[r2SCAN+U] MnSbO4 (Cmmm, #65), absolute temperature 600 K: percentage ratio of third-order to harmonic forces under classical thermal sampling = 19, % of heat-carrying phonon scattering from 4ph processes = 11, percentage contribution of tunneling to thermal conductivity = 2